Simulation summary

r2SCAN meta-GGA run on ScV2O4 (P31) finished: mean atomic volume = 10.9 Å³/atom
r2SCAN meta-GGA run on (10-12) NaLiO surface (P63/mmc) finished: specific surface energy = 0.87 J/m²
r2SCAN meta-GGA run on Hf5TaPt6In4Sb2 (C2) finished: modulus of rigidity (G) = 54 GPa, E-modulus = 144 GPa
r²SCAN+U run on MgNi4O5 (P63/mmc) finished: mean atomic volume = 9.2 Å³/atom